Calculated properties

compound & space group & system & theory & remark & result \\
\hline
amorphous In-Ga-Zn-O (In:Ga:Zn = 4:1:1) & - & O atom (neighbours Ga at 2.04 Å (which has 5 O), In at 2.19 Å (4 O), In at 2.20 Å (4 O), In at 2.21 Å (5 O); 2.54 Å from the defect) at an O vacancy with one H 2.5 Å away (charge -1; as H on metal; the missing O was bonded to 4 In; the metals nearest to the vacant site are In at 1.9 Å, In at 2.0 Å, In at 2.0 Å, In at 2.4 Å and In at 3.7 Å) & r2SCAN & not checked against measurements; a learned potential made the glass; the structure isn't a minimum in HSE06; it may ionize in a larger cell; metals trap two of the electrons, and in HSE06 such forms are almost never as stable as charge +1; includes a lasting rearrangement of the glass; without the cell's charged background, about 0.2 eV higher per unit of positive charge; with the core hole its sign may differ & initial-state chemical shift of the O 1s binding energy from its mean in the defect-free film 0.50 eV; defect-induced initial-state shift in the O 1s binding energy of the same atom 0.34 eV \\
H_i near the HfO2/SiO2/Si0.75Ge0.25(001) interface (Si0.75Ge0.25 strained to Si) & - & 1.4 Å into the amorphous SiO2 from interface 4, the lower (001) face of Si0.75Ge0.25 against SiO2, bonded to 1 Si at charge +1, bonded to 1 Si at charge -1 & HSE06 & one site in one model; its rebonding leaves an atom further out short of a bond; this method missed its lab check & vertical trap level above EV of Si0.75Ge0.25, charge state 0 → -1 1.02 eV; Franck-Condon relaxation energy in charge state -1 after the vertical transition from 0 0.31 eV; mass-weighted displacement ΔQ between charge states 0 and -1 4.1 amu^½ Å \\
Si2CN4 & Aea2 & Re on C's site & G0W0 from r2SCAN + r2SCAN relaxation energies & spin-orbit coupling matters here, and is left out; less sure for a partly filled d or f shell; the carriers may be the host's own; a charge may not be stable; the host's gap may be too narrow; not converged with the cell's size; not checked against measurements & (-/2-) defect level above the top of the valence band 5.00 eV \\
monoclinic HfO2 & P21/c & Nb on Hf's site next to a vacancy of O, charge 0, spin 1/2, on the O site with 4 Hf at a mean 2.20 Å, about C1 symmetry, nucleus: Hf with 7 O at 2.04 to 2.24 Å, 3.56 Å from the atom with the most spin & PBEsol on HSE06 geometries & hardly checked against measurements for such a metal; the isotropic part lacks core polarization & isotropic hyperfine coupling constant of ¹⁷⁷Hf 9.53 MHz; dipolar ¹⁷⁷Hf hyperfine coupling constant T (A∥ = a_iso + 2T) 0.38 MHz \\
SiH2I2* dissociation to SiH2I* + I* on the (110) face of Si-terminated Mo3Si carrying 3.7 N(CH3)2 per nm² & - & cell cross-section 1.35 nm^2 & RPBE//rev-vdW-DF2 & the layer rearranges into a higher form than its reference, and a lower one may exist; the search may have missed a lower arrangement of the layer; the reactant is unbound in this method, so this means little & ETS − EIS, with the adsorbed reactant as initial state 0.13 eV \\
silicon-rich amorphous SiN:H containing 13 at.% hydrogen (modeled as Si52N56H16) & - & one He atom & PBE0-D3(BJ) on r2SCAN+rVV10 geometries & not checked against measurements; the glass is a bond-switching model & binding energy at the deepest site in the host (free gas as zero, negative if bound, median across 5 cells) -0.03 eV \\
diamond (C) & - & Si(C)-V(C) complex, charge +1, spin 1/2, about C2h symmetry, nucleus: Si with 6 C at 1.98 to 2.00 Å, part of the defect, 1.98 Å from the atom with the most spin & r2SCAN on HSE06 geometries & the isotropic part lacks core polarization & isotropic hyperfine interaction with the ²⁹Si nucleus 81.4 MHz; silicon-29 dipolar hyperfine coupling constant (A∥ − A_iso)/2 1.71 MHz \\
wurtzite AlN & No. 186 & O(N)-Zr(Al) complex, charge -1, spin 1/2, about Cs symmetry, nucleus: Al with 4 N at 1.87 to 1.89 Å, 2.95 Å from the atom with the most spin, mean of 2 alike & DD-PBE0 on HSE06 geometries & - & local spin population from Voronoi analysis 0.030 electrons \\